DFT results

## the reaction Rh(CH2CHCH2)(CH2CHCH)* → Rh(CH2CHCH2)* + CH2CHCH* on Al/Rh-terminated RhAl(110) precovered with 3.0 I per nm², 1.01 nm² cell
RPBE//rev-vdW-DF2 results
remark: the barrier may be too high, as the path starts above the reactants' lowest state; the saddle has no imaginary mode on a rigid slab; the barrier may be too low, as DFT didn't follow the whole path
activation barrier relative to the adsorbed reactant: 1.47 eV
reverse E_a relative to isolated adsorbed products: 1.36 eV

## reaction MoCp2Cl2* → MoCp2Cl* + Cl* on Mo(110) precovered with 24.0 B per nm², surface cell area 1.75 nm²
RPBE//rev-vdW-DF2 results
remark: the search may have missed a lower arrangement of the layer
activation barrier relative to the adsorbed reactant: 0.10 eV
E_TS relative to the gas-phase reactant: -0.56 eV